Calculated properties

formula  functional  remark  calculated E_g of the dielectric [eV]
amorphous Al0.5Si0.5O1.27N0.32 on GaN  dielectric-dependent PBE0  a learned potential made the glass  6.891
amorphous Ti1O1.71N0.19 on InGaAs2  dielectric-dependent PBE0  a learned potential made the glass; this method failed its lab check  3.911
amorphous Si0.7Sr0.3O1.24N0.31–gallium nitride interface  dielectric-dependent PBE0  a learned potential made the glass  6.529
amorphous Sr0.8Al0.2O1.1–gallium nitride interface  dielectric-dependent PBE0  a learned potential made the glass  4.971
amorphous tin dioxide–tungsten disulfide monolayer interface  dielectric-dependent PBE0  a learned potential made the glass; this method failed its lab check  2.889
amorphous Ge0.9La0.1O1.42N0.35–Si3Ge interface  dielectric-dependent PBE0  a learned potential made the glass; this method failed its lab check  5.027
amorphous Y0.8Ta0.2O1.7–4H-SiC interface  dielectric-dependent PBE0  a learned potential made the glass  5.838
amorphous Ga0.6Si0.4O1.7–4H-SiC interface  dielectric-dependent PBE0  a learned potential made the glass  6.387
amorphous Zr0.9Al0.1O1.95–3C-SiC interface  dielectric-dependent PBE0  a learned potential made the glass; this method failed its lab check  5.645
amorphous Ga2Si2O7–germanium interface  dielectric-dependent PBE0  a learned potential made the glass; this method failed its lab check  6.837
amorphous Be0.8Si0.2O1.2 on Si  dielectric-dependent PBE0  a learned potential made the glass; this method failed its lab check  8.355
amorphous Al0.9Sc0.1O1.09N0.27–silicon interface  dielectric-dependent PBE0  a learned potential made the glass; this method failed its lab check  5.985
amorphous TaN0.24O2.14–indium arsenide interface  dielectric-dependent PBE0  a learned potential made the glass; this method failed its lab check  4.783
amorphous Al2Ti2O7–4H-SiC interface  dielectric-dependent PBE0  a learned potential made the glass  5.571
amorphous Al2Si2O7 on GaN  dielectric-dependent PBE0  a learned potential made the glass  8.555
amorphous gallium oxide–indium phosphide interface  dielectric-dependent PBE0  a learned potential made the glass; this method failed its lab check  4.686
amorphous Si0.6La0.4O1.8 on GaN  dielectric-dependent PBE0  a learned potential made the glass  7.354
amorphous scandium oxide–indium arsenide interface  dielectric-dependent PBE0  a learned potential made the glass; this method failed its lab check  5.777
amorphous Sn0.6Hf0.4O2 on 4H-SiC  dielectric-dependent PBE0  a learned potential made the glass  4.153
amorphous Ta0.6Ti0.4O2.3–silicon interface  dielectric-dependent PBE0  a learned potential made the glass; this method failed its lab check  5.302
amorphous Si0.8Sr0.2O1.8 on SiGe  dielectric-dependent PBE0  a learned potential made the glass; this method failed its lab check  8.194
amorphous Sr0.9Nb0.1O1.15–gallium phosphide interface  dielectric-dependent PBE0  a learned potential made the glass; this method failed its lab check  4.404
amorphous Ta0.6Zr0.4O2.3–4H-SiC interface  dielectric-dependent PBE0  a learned potential made the glass  5.486